Calculated properties

YPt2Al (space group R-3m) by PBEsol (remark: doubtful) => ρλ along the c-axis 15.66 10⁻¹⁶ Ω m²
La2 Se3 Sr1 (space group P-3m1) by PBEsol => ρλ along the c-axis 65.37 10⁻¹⁶ Ω m², Voigt-Reuss-Hill Poisson ratio ν_VRH 0.275, longitudinal sound speed in the polycrystalline material 4.268 km/s, transverse elastic wave velocity in the polycrystal 2.378 km/s, ΘD (elastic) 259.6 K